First-principles data

A slab cut parallel to the (010) plane of Sc4FeGa intermetallic (slab thickness of about 12 Å, indexed in the ordered cell, Sc atoms nearest the surface replaced with Ti) was studied in MS-PBEl, where its DOS within ~0.2 eV of EF equals 0.966 states/eV per atom. The (010) surface of ZrMoGe (Pnma) (3.5 Å film) was studied in DFT (PBEsol), where its DOS within ~0.2 eV of EF equals 0.715 states/eV per atom. IrRhAl4 (C2/m) was studied in DFT (PBEsol), where its DOS within ~0.2 eV of EF equals 0.218 states/eV per atom, its modulus of rigidity (Hill average) equals 109.5 GPa, its aggregate Young's modulus Y (VRH) equals 273.3 GPa, its ν_VRH equals 0.248, its polycrystalline longitudinal sound velocity equals 6.386 km s⁻¹ and its vt (polycrystal) equals 3.697 km s⁻¹. Within r2SCAN meta-GGA, Cs4PtO4 (cesium platinum oxide) (I4/m) is found to have a DOS within ~0.2 eV of EF of 1.005 states/eV per atom. The (100) surface of La4Ag2O (I4/mmm) (12.4 Å film) was studied in HSEsol, where its DOS within ~0.2 eV of EF equals 0.876 states/eV per atom. Within DFT (PBEsol), a (100) film of Mo2RuNi (about 8 Å thick ({110} on the underlying tetragonal axes), with Pt for the outermost Ni) is found to have a DOS within ~0.2 eV of EF of 0.909 states/eV per atom. Cu2Al intermetallic (Cmcm) was studied in r2SCAN meta-GGA, where its DOS within ~0.2 eV of EF equals 0.260 states/eV per atom. Within optPBE-vdW, a slab cut parallel to the (10-10) plane of TiCr2 intermetallic (ca. 8 Å thick, outermost chromium exchanged for molybdenum) is found to have a DOS within ~0.2 eV of EF of 1.034 states/eV per atom. The (001) surface plane of RhPt3In intermetallic (Cmcm) (7.9 Å thick film) was studied in DFT (PBEsol), where its DOS within ~0.2 eV of EF equals 1.117 states/eV per atom. Fe3Si4 (iron silicide) (C2/m) was studied in MS1, where its DOS within ~0.2 eV of EF equals 0.434 states/eV per atom, its spin polarization P close to the Fermi level equals -8.99 % and its maximum local spin moment equals 1.752 μ_B. Within optPBE-vdW, the (10-10) surface plane of W3Mo3Al2 intermetallic (R32) (10.1 Å thick film) is found to have a DOS within ~0.2 eV of EF of 0.806 states/eV per atom. A free-standing 2D crystal of Zr3NbSe8 (zirconium niobium selenide) (R-3m) (1 ML) was studied in TM, where its DOS within ~0.2 eV of EF equals 0.395 states/eV per atom.